Calculated properties

4H-SiC, carbon divacancy (V_{C}–V_{C}), 4H polytype, charge +2, on the C site with 4 Si at 1.89 Å and the C site with 4 Si at 1.88 to 1.90 Å, atom: Si with 2 C at 1.94 Å and 1 Si at 2.40 Å, 1.4 Å from the defect by r2SCAN meta-GGA (remark: the vacancy's electrons may be shared out unevenly) => Bader charge of Si (ground state) 1.08 e, change in the Bader charge of Si (from the perfect crystal) -1.65 e
β-Si3N4, Re atom occupying a Si lattice site, charge -1, atom: Si with 4 N at 1.66 to 1.76 Å, 3.0 Å from the defect by r2SCAN meta-GGA => Bader charge of Si (ground state) 3.09 e, change in the Bader charge of Si (from the perfect crystal) 0.01 e
interstitial Si in amorphous Ti42C17N41, relaxed from the largest voids, site-averaged by r2SCAN meta-GGA (remark: a learned potential made the glass) => Bader charge of Si (at rest) 2.35 e, Bader volume of Si (at rest) 7.0 Å³, magnetic moment of Si (at rest) 0.0 μB, distance from Si to its nearest atom (at rest) 1.76 Å
Si(100)-(2×1), with one OH and one H on each dimer, and every OH on the same side of the row, surface Si atom (bonded to H and 2 Si, and to C of the adsorbate; 1.4 Å below the adsorbate-free surface's top heavy atom) beside reacted C2H4 (inserted into a surface Si-Si bond), coverage 0.85 per nm² by r²SCAN on r²SCAN+rVV10 geometries (remark: other products may be lower) => Bader charge of Si (ground state) 1.32 e, Bader charge of Si (with the core hole, counting its charge) -0.02 e
bare CoSi2(111), ending in a Si-Co-Si trilayer, surface Si atom (bonded to 3 Co and 3 Si, and to F of the adsorbate; 0.1 Å below the adsorbate-free surface's top heavy atom; one of 2 alike) beside reacted SF4 (split into FS (on Co and Si) and 3 × F (on Si)), coverage 0.91 per nm² by r²SCAN on r²SCAN+rVV10 geometries (remark: other products may be lower) => Bader charge of Si (ground state) 1.16 e, Bader charge of Si (with the core hole, counting its charge) 0.38 e, range of the initial-state Si 2p3/2 shifts over the like atoms (highest less lowest) 0.06 eV
alpha-quartz SiO2, C at an interstitial site, charge -2, atom: Si with 3 O at 1.64 to 1.67 Å and 1 C at 1.75 Å, 1.8 Å from the defect by r2SCAN meta-GGA => Bader charge of Si (ground state) 3.07 e, change in the Bader charge of Si (from the perfect crystal) -0.16 e
pristine (010) facet of Pnma NiSi (smallest lattice constant b), surface Si atom (bonded to 4 Ni and Si, and to Pt of the adsorbate; 0.3 Å above the adsorbate-free surface's top heavy atom) beside reacted Pt(MeCp)Me3 (split into C8H13Pt (on Si) and CH3 (on Si)), 0.89 nm⁻² coverage by r²SCAN on r²SCAN+rVV10 geometries (remark: the thin slab distorts; the surface is metastable, as it has a lower form; other products may be lower) => Bader charge of Si (ground state) 0.69 e, Bader charge of Si (with the core hole, counting its charge) -0.20 e
alpha-Al2O3, Si-Si pair (Si_{Al}–Si_{Al}), charge -2, atom: Si with 3 O at 1.64 Å and 1 Si at 2.17 Å, part of the defect by r2SCAN meta-GGA (remark: leaves out electrons in basins with no nucleus) => Bader charge of Si (ground state) 2.73 e
Ru(0001) (clean surface), Si atom (bonded to 3 C and Cl) of intact adsorbed SiMe3Cl, 0.99 nm⁻² coverage by r²SCAN on r²SCAN+rVV10 geometries (remark: at best metastable, as a reacted form is lower) => Bader charge of Si (ground state) 2.78 e, Bader charge of Si (with the core hole, counting its charge) 1.79 e, adsorbate's gain of Bader electrons with the core hole (which overstates the charge transfer) 0.52
pristine RuAl (110) facet, Si atom (bonded to 3 H and N) of intact adsorbed SiH3(NEt2), 1.00 nm⁻² coverage by r²SCAN on r²SCAN+rVV10 geometries (remark: at best metastable, as a reacted form is lower; the hole is probably overscreened in this small cell; a charge-transfer final state, so the main line may lie higher) => Bader charge of Si (with the core hole, counting its charge) 1.99 e, adsorbate's gain of Bader electrons with the core hole (which overstates the charge transfer) 0.44
WC in P-6m2, Si diffusing interstitially by r2SCAN meta-GGA => Bader charge of Si (in the lowest state) 1.76 e, magnetic moment of Si (in the lowest state) 0.0 μB, relaxation volume (in the lowest state) 12.9 Å³, shortest Si-C distance (in the lowest state) 1.80 Å, shortest Si-W distance (in the lowest state) 2.33 Å